Computed values

compound; space group; theory; formation energy [eV/atom]; experiment
CoCl2·2H2O; Cmce, No. 64; r2SCAN; -1.03; CoCl2(H2O)2 (C2/m): formation enthalpy = -220.6 kcal/mol, or -1.063 eV/atom (298.15 K)